Calculated properties

r²SCAN predicts that BeZn3Te4 (space group No. 121) (-2% biaxial strain in the (001) plane) (remark: without LO-TO splitting) has an ω_max(Γ) of 444 cm-1.